Calculations on a surface Mo atom (bonded to 10 Mo, and to 2 C of the adsorbate; level with the adsorbate-free surface's top heavy atom) beside the adsorbed product of the step Mo(CO)6 → Mo(CO)5* + CO* on clean (110) surface of molybdenum (areal coverage of 0.89 per square nanometer) with RPBE ΔSCF on r2SCAN+rVV10 geometries (remark: its lab check passed, but had no case like this; the product may have lower forms) yield a BE(Mo 3d5/2) relative to the Fermi edge with single-line experimental calibration of 227.58 eV and a ΔBE(Mo 3d5/2) vs. the substrate peak of -0.32 eV.